Computed values

DFT (r2SCAN) predicts that PtNiCu2Al4 (Pmmm) ((001) plane strained biaxially by +1%) has a DOS near EF (about ±0.2 eV) of 0.228 states/eV per atom, a strain energy of 0.964 meV atom⁻¹ and a direction-averaged in-plane stress σip (positive for tension) of 1.241 GPa. DFT-PBEsol predicts that EuSrNF (R3m) (remark: doubtful) has a DOS near EF (about ±0.2 eV) of 0.644 states/eV per atom and a spin polarization near EF of 85.54 %.